Calculated properties

zinc-blende GaP, P self-interstitial (P_i), charge -1, C2 symmetry, local vibrational mode: the 3rd highest of 4 found about its light atoms, in a phonon gap by HSE06 at r2SCAN's lattice (remark: its lab check passed, but had no case like this) => harmonic vibrational frequency (64-site supercell, single k-point) 302 1/cm
glassy In2O3, In atom (bonded to 5 O; to 6 O without the defect; 2.20 Å from the defect) at an O vacancy (charge +2; the missing O was bonded to 3 In; nearest metals In at 2.1 Å, In at 2.2 Å, In at 2.4 Å, In at 2.8 Å and In at 3.3 Å) by HSE06 on r2SCAN geometries (remark: such values missed their lab check, which had only other elements; a learned potential made the glass) => ¹¹⁵In quadrupolar coupling constant C_Q -91 MHz
O vacancy near the interface of a HfO2 and SiO2 bilayer on Si(001), HfO2 outermost, 2.3 Å deep in a-SiO2 beyond interface no. 3 (second interface of SiO2 with HfO2), site bound to 2 Si by HSE06 (remark: one site in one model; one charge is only metastable; not converged with the cell's size; this method missed its lab check; includes rebonding) => 1D configuration coordinate offset ΔQ, charge states +1/0 23.9 amu^½ Å
alpha-Al2O3 (space group R-3c), Ca on Al's site next to Y on Al's site, in its lowest form at each charge by HSE06 (remark: not checked against measurements) => relaxation volume for q = -1, EF at the VBM 24.9 Å³, relaxation volume (charge state -1, electron reservoir at the CBM) 16.7 Å³, gradient of formation energy against tensile biaxial strain, (001) plane, charge -1, p-type limit (EF at VBM) -896 meV/%, lowest slope of formation energy vs. tensile strain among defect orientations, uniaxial stress along [100], charge -1, Fermi level at the valence band maximum -331 meV/%, formation energy change per unit tensile strain under [100] uniaxial stress, highest value over orientations, q = -1, EF at the valence band maximum -298 meV/%
low-density amorphous InGaZnO4 (4.75 g/cm³), O vacancy (charge +2) by r²SCAN (remark: not checked against measurements; a learned potential made the glass; with the core hole its sign may differ; some sites aren't minima in HSE06; some sites include a lasting rearrangement of the glass) => scatter (1σ) of the initial-state O 1s binding-energy shift among 36 sites, each averaged over the O within 4 Å of the defect, relative to the same atoms without it 0.17 eV
monoclinic ZrO2 (space group P21/c), N on O's site next to N on O's site, charge +2, spin 1, on the O site with 3 Zr at a mean 2.09 Å and the O site with 3 Zr at a mean 2.09 Å, about C1 symmetry, nucleus: Zr with 5 O at 2.03 to 2.17 Å and 2 N at 2.23 to 2.38 Å, 2.23 Å from the atom with the most spin by PBEsol on HSE06 geometries (remark: the ground state is unsure; the isotropic part lacks core polarization) => Zr-91 spin-dipolar hyperfine constant A_dip (A∥ = A_iso + 2A_dip) -4.98 MHz
cubic AlSb (space group F-43m, cubic), vanadium dopant on an Al site, dopant-favourable growth limit, (Δμ_V, Δμ_Al) = (-0.36, -0.36) eV with respect to the elements by r2SCAN+rVV10 with HSE06 band edges (remark: not checked against measurements) => formation energy at the VBM for charge state 0 1.30 eV, formation energy at the VBM for charge state -1 2.52 eV, formation energy at the VBM for charge state -2 4.67 eV, formation energy with the Fermi level at midgap 1.30 eV
amorphous In-Ga oxide (In:Ga = 2:1), O atom (neighbours Ga at 1.91 Å (which has 4 O), Ga at 1.98 Å (5 O), In at 2.28 Å (6 O), In at 2.32 Å (6 O)), defect-free, quenched sample 7, 1 eV broadening, energy scale calibrated to ZnO's measured peak by r2SCAN with a full core hole (remark: such values missed their lab check; a learned potential made the glass) => O K-edge absorption threshold (taken at a cross-section of 0.25 Mb) 532.68 eV, spectral centroid Ec of the oxygen K-edge absorption in the range 528 to 548 eV 538.25 eV, energy position of peak 1 of 2 in the O K-edge X-ray absorption near-edge structure 534.5 eV, energy position of oxygen K-edge XANES peak 2 of 2 538.8 eV
gas-phase ligand-exchange reaction NbH2Cl3 + AlH3 → NbH3Cl2 + AlH2Cl by ωB97X-D3(BJ) => change in entropy from reactants to products at 298 K and 1 bar 6.1 J/(mol K), ZPE contribution to the enthalpy of reaction 4.4 kJ mol⁻¹
pristine Cu(100), surface Cu atom (bonded to 8 Cu, and to Si and I of the adsorbate; 0.1 Å above the adsorbate-free surface's top heavy atom; one of 2 alike) beside reacted SiH2I2 (split into SiH2 (on Cu) and 2 × I (on Cu)), surface coverage 0.99 nm⁻² by r2SCAN ΔSCF on r2SCAN+rVV10 geometries (remark: its lab check passed, but had no case like this; other products may be lower) => EB(Cu 2p3/2) (EF = 0, calibrated to one experimental line) 932.87 eV, XPS chemical shift of Cu 2p3/2 from the substrate component 0.07 eV, initial-state contribution to the Cu 2p3/2 core-level shift relative to the substrate peak 0.03 eV, final-state component of the Cu 2p3/2 CLS (referenced to the substrate line) 0.04 eV
bare β-Si3N4(0001), C atom (bonded to 3 H and C; C-C 1.53 Å) of intact adsorbed Ru(EtCp)2, coverage 0.67 per nm² by r2SCAN ΔSCF on r2SCAN+rVV10 geometries (remark: not checked against measurements; the surface is metastable, as it has a lower form; partly dissociated, with a bond stretched by over 18%) => core-level C 1s binding-energy shift (relative to C bonded to 3 H and C in gaseous Ru(EtCp)2) 0.20 eV, initial-state part of the C 1s shift (relative to C bonded to 3 H and C in gaseous Ru(EtCp)2) 1.25 eV, final-state (screening) part of the C 1s shift (relative to C bonded to 3 H and C in gaseous Ru(EtCp)2) -1.05 eV
MgO (space group Fm-3m), interstitial Fe, charge +3, 5 unpaired electrons, no free-carrier scattering, 1e20 defects/cm³ by r2SCAN + T-matrix and Boltzmann transport (remark: this method missed its lab check on dopants that give free carriers; the defect's scattering is probably a little low; leaves out scattering by the defect's spin or reorientation) => average inverse phonon lifetime due to defects at 2 THz 370 ns⁻¹, average inverse phonon lifetime due to defects at 3 THz 1100 ns⁻¹, average inverse phonon lifetime due to defects at 4 THz 390 ns⁻¹, average inverse phonon lifetime due to defects at 6 THz 330 ns⁻¹, average inverse phonon lifetime due to defects at 8 THz 250 ns⁻¹, average inverse phonon lifetime due to defects at 12 THz 340 ns⁻¹
(110) face of In0.5Ga0.5As with no preadsorbed species, etch step CH3Cl(g) → CH3 (on 1 As) + Cl (on 1 In) (CH3Cl breaking its C-Cl bond), cell area 1.46 nm² by HSE06-D3(BJ)//r2SCAN+rVV10 (remark: not checked against measurements; the alloy is an ordered stand-in) => E(TS) − E(adsorbed reactants) 0.76 eV, ΔE‡ measured from the separated reactants 0.15 eV, Ea (reverse) 1.67 eV, ΔE‡_overall (maximum of Ej − Ei with state j after state i) 0.76 eV
BP (F-43m) with Te on 3.12% of the P sites (1.3×10²¹ cm⁻³), periodic array of neutral dopants, at the undoped r2SCAN lattice, no spin-orbit coupling by HSE06 on r2SCAN geometries (remark: not checked against measurements) => root-mean-square matrix element for electron scattering by dopants, multiplied by the cell volume, at wavevector transfer 0.69 Å⁻¹ and 0.04 eV from the band edge 18 eV Å³
amorphous InZnO_x (In/Zn = 5/1), O atom (bonded to 4 In; 3.00 Å from the defect) at an O vacancy holding one H (charge -1; as H on metal; the missing O was bonded to 3 In; nearest metals In at 1.9 Å, In at 2.0 Å, In at 3.4 Å, In at 3.5 Å and Zn at 3.5 Å) by r²SCAN (remark: such values missed their lab check; a learned potential made the glass; it may ionize in a larger cell; metals trap two of the electrons, and in HSE06 such forms are almost never as stable as charge +1) => oxygen-17 quadrupolar coupling C_Q -2.59 MHz, asymmetry parameter of the nuclear quadrupole interaction 0.27
amorphous In-Ga-Zn oxide (In:Ga:Zn = 4:1:1), In atom (with a share of the trapped electrons; neighbours O at 2.10, 2.13, 2.18 and 2.47 Å; H at 2.29 Å; nearest metal In at 3.18 Å; 1.85 Å from the defect) at an O vacancy holding one H (charge -1; as H on metal; the missing O was bonded to 4 In; nearest metals In at 1.9 Å, In at 1.9 Å, In at 2.2 Å, In at 2.7 Å and In at 3.9 Å) by r2SCAN ΔSCF (remark: not checked against measurements; a learned potential made the glass; it may ionize in a larger cell; metals trap two of the electrons, and in HSE06 such forms are almost never as stable as charge +1; without the cell's charged background, about 0.2 eV higher per unit of positive charge) => In 3d BE shift vs. mean In BE of the defect-free film -0.21 eV
HfO2 (space group Pca21), N on O's site, on the O site with 3 Hf neighbours at a mean 2.10 Å, net spin 0 μB at charge +1 and 1 μB at charge 0 by HISS (remark: a lower electronic state was found; such values missed their lab check) => ΔE_rel at q = +1, initial geometry q = 0 2.39 eV, ΔE_rel at q = 0, initial geometry q = +1 4.70 eV
a free-standing (101) film of 8 cation layers cut from non-polar orthorhombic (Pbcn) Hf0.5Zr0.5O2, indexed on a 4.9 × 5.7 × 5.2 Å cell, Hf and Zr in alternate planes, with 3 H2O taken up on each face per 41 Å² cell by one-shot HSE06 on r2SCAN+rVV10 orbitals and geometries (remark: not checked against measurements; sensitive to the arrangement of H; the k-mesh can miss a band edge) => electron affinity measured from the bulk EC to the mean of the two surface vacuum levels 0.77 eV
w-AlN, H–Ge defect pair (H_i–Ge_Al), charge +1, spin 1/2, about Cs symmetry, nucleus: Ge with 4 N at 1.87 Å, part of the defect, 2.52 Å from the atom with the most spin by r2SCAN on HSE06 geometries (remark: this charge is never the stable one; the isotropic part lacks core polarization) => ⁷³Ge isotropic HF parameter a -3.55 MHz, ⁷³Ge axial hyperfine parameter b (defined by A∥ = a + 2b) -0.27 MHz
gas-phase dissociative electron attachment e⁻ + TeMePh → TePh + CH3⁻ by r2SCAN-D4//ωB97X-D3(BJ) (remark: not checked against measurements) => thermodynamic threshold (T = 0 K) 2.10 eV
otherwise H-terminated Si(001)-2×1, band of the Si-Cl stretch of Cl bonded to Si (2 modes per cell) at the reacting site after the step SiH2Cl2(g) → SiH2Cl* + Cl* (at the two atoms of one dimer (bare Si and bare Si)), 2.4 nm² surface cell by PBEsol (remark: the product may have lower forms) => mean bond length ⟨r⟩ of the stretching bonds 2.077 Å
model 2 of the polar SiO2/4H-SiC interfaces, C atom (bonded to 1 C at 1.68 Å and 4 Si at 1.79 to 1.92 Å; 2.0 Å from the defect's centre; 1.5 Å into the 4H-SiC from the interface at the Si face (0001) of 4H-SiC) at a C dangling bond (backed by three Si, a C adatom over a second-layer C) with added H (charge +2; 0.5 Å into the amorphous SiO2 from the interface at the Si face (0001) of 4H-SiC) in a stack by PBEsol ΔSCF on HSE06 geometries (remark: atoms' shifts narrowly missed their lab check; one small model of the interface; the defect has rebonded away from its first site) => C 1s core-level shift relative to the same atom in the defect-free structure 3.26 eV, C 1s initial-state shift referenced to the same atom without the defect 3.38 eV, core-hole screening contribution to the C 1s shift with respect to the same atom in the absence of the defect -0.12 eV
the reaction AlH3Cl* → AlH3* + Cl* on Al/Ru-terminated RuAl(110) by r2SCAN+rVV10//rev-vdW-DF2 (remark: the same calculation in rev-vdW-DF2 missed its lab check; the saddle is mainly another motion than the bond's breaking; the slab's lower magnetic state isn't used) => ETS − EIS, with the adsorbed reactant as initial state 0.33 eV
hexagonal SiC (space group P63mc, hexagonal), oxygen interstitial at the 30-degree C-core basal-plane Shockley partial, 4H polytype, Burgers vector 1/3⟨1-100⟩, line along ⟨11-20⟩, glide plane (0001), core structure: glide set, with its core atoms paired along the line, one defect per 12.3 Å of line by r²SCAN (remark: this method missed its lab check in Si; the core shifts or is rebuilt, so it depends on the defects' spacing) => Eb to the dislocation (Eb > 0 attractive), EF − E_VBM = 0.44 eV 3.65 eV, Eb to the dislocation (Eb > 0 attractive), EF − E_VBM = 1.85 eV 3.29 eV
amorphous In-Ga-Zn oxide (In:Ga:Zn = 2:1:3), Zn atom (bonded to 4 O; 2.47 Å from the defect) at an O vacancy (charge 0; the missing O was bonded to 2 In and 2 Zn; nearest metals In at 1.6 Å, Zn at 1.8 Å, In at 2.3 Å, Zn at 2.5 Å and Zn at 3.4 Å) by r²SCAN (remark: not checked against measurements; a learned potential made the glass; with the core hole its sign may differ) => ΔEB(Zn 1s, initial state) with respect to the pristine-film Zn average 0.31 eV, ΔEB(Zn 1s, initial state) with respect to the same site in the defect-free cell 0.45 eV
interstitial O near the interface of Al2O3 on GaN(0001), 5.4 Å into the GaN from interface 2, the N face, (000-1), of GaN against Al2O3, bonded to 4 Ga at charge +2, bonded to 2 Ga + 1 N at charge 0, Fermi level at the VBM of GaN, against O2 molecules by HSE06 (remark: one site in one model; includes a wider rearrangement of the stack; the defect moves or rebonds away from this site; not checked against measurements) => defect formation energy E_f for q = +2 -1.20 eV, defect formation energy E_f for q = +1 0.20 eV
α-cristobalite SiO2(101) at a hydroxyl coverage of 4.9 nm⁻² (one OH per silanol Si), reaction O-Al(OMe)2* + H2O → O-Al(OH)(OMe)* + MeOH (co-reactant's ligand exchange; following O-H* + Al(OMe)3 → O-Al(OMe)2* + MeOH; the grafted Al is bonded to one O and one OH of the surface), cell area 1.63 nm² by r2SCAN+rVV10 => d(Al–O) of the new bond in the product 1.68 Å, d(H–O) of the new bond in the product 0.98 Å
cubic diamond (C), C self-interstitial (C_i), M_tot = 1 μ_B at q = -1, M_tot = 0 μ_B at q = -2, metastable state at q = -1 by HSE06 (remark: such values missed their lab check) => FWHM at 0 K of the luminescence from electron capture by a centre of charge -1 0.19 eV, emission FWHM at 0 K for hole capture in charge state -2 0.19 eV
TiSi2 (space group P6222), cleavage on the (0001) plane, C40 structure, cut between atomic planes 2.19 Å apart, with Ti and Si outermost on both sides by r²SCAN => normal traction Tn at rigid opening δ = 1.05 Å 19.4 GPa, normal traction Tn at rigid opening δ = 1.4 Å 11.0 GPa, normal traction Tn at rigid opening δ = 1.9 Å 4.47 GPa, normal traction Tn at rigid opening δ = 2.6 Å 1.53 GPa, normal traction Tn at rigid opening δ = 3.6 Å 0.38 GPa
amorphous Ga-Zn oxide (Ga:Zn = 1:1), Ga atom (neighbours O at 1.82, 1.83, 1.83 and 1.86 Å; nearest metal Ga at 3.00 Å; 4.67 Å from the defect) at an O vacancy holding one H (charge 0; as H on metal; the missing O was bonded to 3 Ga; nearest metals Ga at 1.9 Å, Ga at 2.0 Å, Ga at 2.4 Å, Zn at 2.9 Å and Zn at 3.4 Å) by r²SCAN (remark: a learned potential made the glass; it may ionize in a larger cell; this form is never the stable one in HSE06) => atomic s spin population ρs in the PAW sphere 0.006 electrons, p spin population ρp inside the atom's PAW sphere 0.003 electrons, local d spin magnetization in the PAW sphere 0.001 electrons
layered hexagonal (held flat) AlN with Ca on 16.7% of the cation sites and Hf on 16.7% of the cation sites, clamped to the wurtzite phase's (0001) plane at -1% biaxial strain, one quasi-random Al32Ca8Hf8N48 cell by LDA (remark: the same calculation in HSE06 missed its lab check) => calculated VBM–CBM gap (counting any defect levels) 1.16 eV
quartz-type GeO2, Ti dopant on a Ge site (TiGe), charge +1, spin 1/2, about C1 symmetry, nucleus: Ge with 4 O at 1.73 to 1.76 Å, 4.22 Å from the atom with the most spin by HSE06 (remark: a lower, rearranged state exists; the isotropic part lacks core polarization) => principal HFCC A(⁷³Ge), smallest in magnitude 1.55 MHz, principal HFCC A(⁷³Ge), intermediate in magnitude 1.65 MHz, largest-magnitude principal value of the ⁷³Ge hyperfine tensor 1.67 MHz